| compound | system | theory | remark | log10 of the uptake rate on Ru(0001) over that on ZrO2 (150 °C) | log10 of the uptake rate on Ru(0001) over that on ZrO2 (250 °C) | log10 of the uptake rate on Ru(0001) over that on ZrO2 (350 °C) |
|---|---|---|---|---|---|---|
| Ru(0001) (bare) versus the hydroxylated monoclinic ZrO₂(1̄11) surface (4.5 bridging OH groups per nm²) | initial uptake of bis(ethylcyclopentadienyl)ruthenium after the inhibitor acetylacetone (enol) (100 Pa; a full layer wherever it stays), p_precursor = 10 Pa | transition-state theory on optB88-vdW//r2SCAN+rVV10 (no better than guessing on published processes) | r2SCAN+rVV10 missed its lab check on sticking probabilities; first steps on ideal surfaces, not a film's selectivity; this approach missed its lab check on selectivity; uptake on Ru(0001) is rough; uptake on ZrO2 may be too low | 57.7 | 46.7 | 39.3 |